First-principles data

Task: estimate the PW91 result for Cu1 Pt1 in P-6m2 (remark: doubtful).
Answer: density of states within about 0.2 eV of the Fermi level 0.408 states/eV per atom

Task: estimate the DFT-r2SCAN result for N4 Nb2 Ta1 Zr1 in P4mm.
Answer: density of states within about 0.2 eV of the Fermi level 0.405 states/eV per atom

Task: estimate the DFT-r2SCAN result for VMoC in I-4m2.
Answer: density of states within about 0.2 eV of the Fermi level 0.700 states/eV per atom, shear modulus (Hill average) 117.7 GPa, Young's modulus (Hill average) 299.4 GPa, elastic constant C11 537.8 GPa, elastic constant C12 123.0 GPa and elastic constant C13 139.6 GPa

Task: estimate the DFT (LDA) result for nickeline (NiAs) (at 4 GPa).
Answer: density of states within about 0.2 eV of the Fermi level 0.514 states/eV per atom and mean Fermi velocity 6.064 10⁵ m/s

Task: estimate the DFT-PBEsol result for hcp Y in P63/mmc (+1.5% biaxial strain in the (11-20) plane, other dimensions held).
Answer: density of states within about 0.2 eV of the Fermi level 2.001 states/eV per atom, mean Fermi velocity 2.527 10⁵ m/s, Drude plasma energy (mean over directions) 3.956 eV, resistivity times mean free path, ρλ (mean over directions) 10.35 10⁻¹⁶ Ω m², energy relative to the unstrained cell 4.458 meV/atom and mean in-plane stress, positive in tension 1.499 GPa

Q: What does DFT-PBEsol give for cubic NbC (+1.6% biaxial strain in the (111) plane)?
A: The density of states within about 0.2 eV of the Fermi level is 0.367 states/eV per atom, the mean Fermi velocity is 7.987 10⁵ m/s, the Drude plasma energy (mean over directions) is 7.462 eV, the Drude plasma energy (in the basal plane) is 7.399 eV, the Drude plasma energy (along c) is 7.585 eV and the resistivity times mean free path, ρλ (mean over directions) is 7.170 10⁻¹⁶ Ω m².

Q: What does RPBE give for Al1 Cu1 Ni1 in P3m1?
A: The density of states within about 0.2 eV of the Fermi level is 0.546 states/eV per atom, the mean Fermi velocity is 4.816 10⁵ m/s, the Drude plasma energy (mean over directions) is 5.912 eV, the Drude plasma energy (in the basal plane) is 5.368 eV, the Drude plasma energy (along c) is 6.872 eV and the resistivity times mean free path, ρλ (mean over directions) is 8.623 10⁻¹⁶ Ω m².

Task: estimate the SCAN result for Heusler YAu2In.
Answer: density of states within about 0.2 eV of the Fermi level 0.392 states/eV per atom and mean Fermi velocity 9.053 10⁵ m/s

Task: estimate the DFT-PBE result for C15 HfW2 in Fd-3m.
Answer: density of states within about 0.2 eV of the Fermi level 0.439 states/eV per atom

Q: What does GFN1-xTB (tight binding) give for C1 Ge2 Si1 in P-4m2 (+1.5% biaxial strain in the (001) plane)?
A: The density of states within about 0.2 eV of the Fermi level is 0.085 states/eV per atom, the energy relative to the unstrained cell is 3.794 meV/atom and the mean in-plane stress, positive in tension is 2.238 GPa.

Task: estimate the DFT-PBE result for TaSiC2 in P3m1.
Answer: density of states within about 0.2 eV of the Fermi level 0.275 states/eV per atom

Q: What does DFT-PBE give for rutile-type OsO2?
A: The density of states within about 0.2 eV of the Fermi level is 0.496 states/eV per atom.